Calculated properties

Task: estimate the r2SCAN+rVV10 result for InAuPbO$_{5}$ in P$\bar{1}$.
Answer: density 9.43 g/cm³, energy above competing phases 101 meV/atom and cohesive energy 3.94 eV/atom

Task: estimate the r2SCAN result for Pd$_{8}$Co$_{5}$S$_{14}$ in C222.
Answer: density 5.29 g/cm³, cohesive energy 4.05 eV/atom and states at Fermi level 0.275 per eV per atom

Q: What does r2SCAN+rVV10 give for ScAlP2 in P4/nmm?
A: The density is 2.79 g/cm³, the energy above competing phases is 311 meV/atom, the cohesive energy is 4.67 eV/atom and the states at Fermi level is 0.08 per eV per atom.

Q: What does r2SCAN+rVV10 give for MoSnHfTe$_{6}$ in P1?
A: The density is 7.09 g/cm³, the energy above competing phases is 30 meV/atom, the cohesive energy is 3.93 eV/atom and the states at Fermi level is 0.12 per eV per atom.

Q: What does r2SCAN give for FeScGe in P$\bar{6}$2m?
A: The density is 5.87 g/cm³, the energy above competing phases is 23 meV/atom, the cohesive energy is 4.76 eV/atom and the states at Fermi level is 0.24 per eV per atom.

Task: estimate the r2SCAN+rVV10 result for In3As5F12 in Cc.
Answer: density 4.43 g/cm³, energy above competing phases 147 meV/atom and cohesive energy 3.71 eV/atom

In experiments on Co2SiO4 (Pnma), the density is 4.63 g/cm³.
Task: estimate the r2SCAN result for Co2SiO4 in Fddd.
Answer: density 4.84 g/cm³, energy above competing phases 117 meV/atom and cohesive energy 5.50 eV/atom

Q: What does r2SCAN give for Mo$_{3}$VS$_{8}$ in P$\bar{6}$m2?
A: The density is 4.36 g/cm³, the energy above competing phases is 4 meV/atom, the cohesive energy is 4.76 eV/atom and the states at Fermi level is 0.06 per eV per atom.

Task: estimate the r2SCAN result for Ga$_{6}$Fe$_{6}$Sc in Immm.
Answer: density 7.37 g/cm³, energy above competing phases -24 meV/atom, cohesive energy 4.05 eV/atom and states at Fermi level 0.40 per eV per atom

Task: estimate the r2SCAN result for Al$_{3}$VZr$_{2}$ in R$\bar{3}$m.
Answer: density 4.86 g/cm³, energy above competing phases -43 meV/atom, cohesive energy 5.00 eV/atom and states at Fermi level 0.22 per eV per atom

Task: estimate the r2SCAN result for PdMnGe$_{2}$ in C2/m.
Answer: density 7.84 g/cm³, cohesive energy 3.97 eV/atom and states at Fermi level 0.305 per eV per atom

Task: estimate the r2SCAN result for Ge3Si in Pmna.
Answer: density 4.62 g/cm³, energy above competing phases 7 meV/atom and cohesive energy 4.07 eV/atom

Q: What does r2SCAN+rVV10 give for InAu$_{2}$YSe$_{5}$ in P2$_{1}$/m?
A: The density is 6.70 g/cm³, the energy above competing phases is 173 meV/atom and the cohesive energy is 3.79 eV/atom.

Task: estimate the r2SCAN result for W2ReOs2C in P-6m2.
Answer: density 19.70 g/cm³, cohesive energy 7.92 eV/atom and states at Fermi level 0.394 per eV per atom

Task: estimate the r2SCAN result for TiNiB$_{6}$N$_{6}$F$_{6}$ in P312.
Answer: density 2.89 g/cm³, energy above competing phases 42 meV/atom and cohesive energy 6.07 eV/atom

Q: What does r2SCAN+rVV10 give for BiZn$_{3}$ in P$\bar{3}$?
A: The density is 8.05 g/cm³, the energy above competing phases is 80 meV/atom, the cohesive energy is 1.82 eV/atom and the states at Fermi level is 0.26 per eV per atom.